Calculated properties

At the r2SCAN+rVV10 level, orthorhombic InS(100) grown on cubic AlP(110) shows a work of separation (WoS) of 0.749 J m⁻², a shortest distance across the interface of 2.25 angstrom and an interfacial dipole energy of 0.0847 eV. At the r2SCAN+rVV10 level, Fm-3m BaF2(110) on Fm-3m Mg2Si(110), fit 3 shows a work of separation (WoS) of 1.07 J m⁻², a shortest distance across the interface of 1.98 angstrom and an interfacial dipole energy of -2.69 eV. According to r2SCAN+rVV10, tetragonal MoO2(100) grown on rhombohedral GeSb2Te4(0001), lattice match 2 (remark: this method failed a lab check: work of separation) has a work of separation (WoS) of 0.195 J m⁻². At the r2SCAN+rVV10 level, cubic PbTiO3(100) grown on rhombohedral YOF(0001) shows a work of separation (WoS) of 0.580 J m⁻², a shortest distance across the interface of 2.09 angstrom and an interfacial dipole energy of 0.173 eV.